Simulation summary

| formula | symmetry | method | theoretical E_gap [eV] |
|---|---|---|---|
| Ir₃Hf₂Sc | P4/mmm | HSE06 | 0.00 |